DFT results

1. Na3SbO (Cmc21, #36): G0W0 with the Bethe-Salpeter equation (from r²SCAN) (remark: estimated for the indirect exciton, with the direct one at 1.81 eV) calculated optical bandgap at the G0W0/BSE level 1.75 eV
2. CsTa2S4 (Pmmn, #59): r2SCAN E_f -1.43 eV per atom